Crystal, Symmetry, Theory, Bulk modulus [GPa]
InSbSe4, #12, PET-OMAD-S (machine-learned potential), 52
NaGeAs, #160, PBEsol, 37